Simulation summary

Ti10VSb5 (C2), neutral Sb vacancy (next to 8 Ti and 2 V), 32-atom cell / DFT-LDA (remark: doubtful: the average over energy may be far from the value at the Fermi level itself, and can even change the other way) / DOS within ~0.4 eV of E$_F$: 1.116 states/eV per atom
Zn$_3$Cu$_4$ (I4/mmm) / r2SCAN meta-GGA / a: 2.962 Å / unit cell dimension c: 19.74 Å
FeBi2HfO6 (P21/c) / HSE06 hybrid DFT / a: 5.567 Å / lattice constant b: 6.036 Å / unit cell dimension c: 9.523 Å / density: 9.450 g/cm3 / ⟨d$_{NN}$⟩: 2.111 Å / angle β between the conventional lattice vectors a and c: 124.7 °
(100)-oriented Sn$_2$Al$_2$Ba surface (P4/nmm), 10.1 Å thin film / rev-vdW-DF2 / work function: 3.8 eV
Ti2NbCo2Al3 (Pmm2), neutral Nb-on-Al antisite (next to 4 Al, 2 Nb and 6 Ti), 32-atom cell / r2SCAN meta-GGA / DOS within ~0.4 eV of E$_F$: 0.706 states/eV per atom / spin polarization around the Fermi energy: 13.38 % / net spin magnetic moment per cell: 5.771 μB / largest local magnetic moment (spin contribution): 1.211 μB
(100)-oriented Al$_3$Pd surface (Pnma), 13.4 Å thin film / HSE06 hybrid DFT (remark: doubtful: it includes the strain energy of another functional's geometry) / surface energy: 1.5 J/m^2
Ga$_5$InPSb$_5$ (P3m1), Si$_\text{Ga}$ defect (site 1 of 5), 1-in-20 replacement / r2SCAN meta-GGA / substitution energy: 1.3 eV
KAs$_4$O$_6$Br (P6/mmm), neutral V$_\text{As}$ defect, 36-atom cell, chemical potentials of the pure elements / DFT (PBEsol) (remark: doubtful: the cell isn't fully relaxed) / defect formation energy: 6.1 eV
(010)-oriented HgCdBeTe$_3$ surface (Cm), 10.9 Å thin film / HSE06 hybrid DFT / calculated E$_{gap}$: 2.0 eV
Sc$_8$TeS$_3$ (I4mm) / DFT (PBEsol) / calculated E$_{gap}$: 0.0 eV
(100)-oriented CuAu$_3$ surface (I4/mmm), 7.9 Å thin film / DFT-LDA / work function: 5.0 eV
(010)-oriented ZnCd$_3$S$_3$Se surface (Cm), 6.1 Å thin film / DFT (PBEsol) / surface energy: 0.4 J/m^2
Al$_9$Cu$_4$Pt$_2$ (R3), Pb$_\text{Pt}$ defect (site 2 of 2), 1-in-4 replacement / HSE06 hybrid DFT / substitution energy: 6.2 eV
RhPdBi4 (P4/mmm), (101) surface, 11.6 Å film / r²SCAN+SOC / work function: 4.2 eV
Nb5Si3 (P63/mcm), Ni substituting for Si, 1 in 12 / r²SCAN+rVV10 / DOS within ~0.4 eV of E$_F$: 0.648 states/eV per atom
(100)-oriented CsCNSe surface (Pnma), 4.0 Å thin film / SCAN+rVV10 / conduction band minimum below the vacuum level: 1.3 eV